Computed values

gas-phase reaction Mo2F10 → 2 MoF5; r2SCAN+rVV10//PBE0-D3(BJ) (remark: not checked against measurements; a ground state's spin is unsure); Δ_dissH(298 K) 123.7 kJ/mol
gas-phase reaction [Ge(NEtMe)2]2 → 2 Ge(NEtMe)2; r2SCAN-D4//PBE0-D3(BJ) (remark: not checked against measurements); 298 K dissociation enthalpy 67.1 kJ/mol